| formula | space group | case | theory | result |
|---|---|---|---|---|
| cubic Zn4Te3Se | P-43m, cubic | Ag_Zn defect | the study of a defect in DD-RSH-CAM (in r2SCAN+rVV10's lattice) | defect acceptor level above the VBM (DD-RSH-CAM) 0.37 eV; min(ET − EV, EC − ET) for the deepest defect level in DD-RSH-CAM 0.37 eV |
| tetragonal Ag2BeSnSe4 | I-42m, tetragonal | Ag_Sn defect | the study of a defect in DD-RSH-CAM (with r2SCAN+rVV10's lattice and size correction) | defect acceptor level above the VBM (DD-RSH-CAM) 0.63 eV; min(ET − EV, EC − ET) for the deepest defect level in DD-RSH-CAM 0.34 eV |
| epsilon-InSe | P-6m2 | Se vacancy | the study of a defect in DD-RSH-CAM (with r2SCAN+rVV10's lattice and size correction) | defect acceptor level above the VBM (DD-RSH-CAM) 1.36 eV; DD-RSH-CAM energy separation between the deepest selenium vacancy level and the closer band edge 0.11 eV |